Calculated properties

According to B3LYP-D4/C-PCM, the second intermediate in the aqueous cleavage of the Ta-O bond of TaO(OH)2-OTaO(OH)2 (a cluster model of Ta2O5) by H3PO4 (6 further explicit waters, etchant at 1 mol/L, a path on which the metal first binds the new group; at this point: with the bond whole and a new group other than water on the metal) has a tantalum–oxygen separation along the bond to the leaving group of 2.113 Å.